Compound & Symmetry & System & Functional & Remark & Result \\
\hline
MnIr3 & I4/mmm & neutral Ir vacancy (site 2 of 2), 32-atom cell & r²SCAN & - & electronic DOS in a window of about ±0.4 eV centered on the Fermi energy 0.819 states/eV per atom; net μ_spin per cell 0.000 Bohr magnetons; maximum spin magnetic moment on a single atom 3.676 Bohr magnetons \\
Ag1 Na1 Rb1 Sb1 & P21/m & neutral point defect Rb_i, 32-atom cell, from the pure elements & r²SCAN & - & E_f 1.43 eV \\
Hf5 Pd1 Sb1 Ti1 & Pmm2 & - & PET-OMat-S (machine-learned potential) & - & V/N 20.2 A^3/atom \\
Ag5 Sb1 Zn1 & P4/mmm & - & PET-OMat-S (machine-learned potential) & - & heat of formation 0.06 eV atom⁻¹ \\
Mg2 Mo4 Ni1 Rh5 & I4/mmm & - & GGA-PBEsol & - & V/N 14.2 A^3/atom \\
(010)-oriented Be2 Mg1 Te3 surface & Cc & 12.6 Å film & GGA-PBEsol & - & CBM depth below vacuum 3.37 eV \\
Pt6AuGa & P4/mmm & neutral Ga vacancy, 32-atom cell & GAM & - & electronic DOS in a window of about ±0.4 eV centered on the Fermi energy 0.931 states/eV per atom \\
In4 S3 Se3 & Pm & - & HSE06+D3(BJ) & - & calculated max. energy gap near E_F 1.352 eV; calculated HOMO-LUMO gap 1.352 eV \\
α-germanium monoselenide & - & point defect Cd_Ge, 1 in 16 & SCAN+rVV10 & doubtful: it includes the strain energy of another functional's geometry & substitution energy E_sub -0.22 eV \\
Co1 Fe1 Pt1 & P-6m2 & - & GGA-PBEsol & - & heat of formation -0.06 eV atom⁻¹ \\
Nb2CrRuN2 & P4mm & (110) surface, 8.5 Å film & HSE & - & work function 3.69 eV \\
(110)-oriented N5 Nb4 surface & I4/m & 9.7 Å film & r²SCAN & - & average nearest-neighbor distance ⟨d_NN⟩ 2.045 Å; z_max − z_min of the slab's atomic positions 9.133 Å; minimum interatomic distance 1.978 Å \\
Nb14 Pt1 Sn1 & Cmmm & point defect Zr_Nb (site 6 of 6), 7.14% Zr & r²SCAN & - & cell parameter a 6.875 Å; length of lattice vector b 9.328 Å; c 9.109 Å; average distance from the impurity site to the 14 nearest atoms 3.082 Å; ΔV/V (per-atom volumes) 1.370 % \\
C4 Hf1 V3 & R-3m & - & GGA-PBEsol & - & second-order elastic constant C33 534.6 GPa; second-order elastic constant C44 234.5 GPa; ν_H 0.221; longitudinal sound velocity v_l (polycrystalline) 8.368 km/s; polycrystalline shear wave velocity 5.011 km/s; θ_D from the mean sound velocity 777.6 K \\
Co2 Si2 Zr1 & I4/mmm & - & LDA & - & electronic DOS in a window of about ±0.4 eV centered on the Fermi energy 0.581 states/eV per atom \\
(110)-oriented Hf2 Rh1 Zn1 surface & P4/mmm & 7.0 Å film & r²SCAN & - & surface formation energy 1.77 J m⁻² \\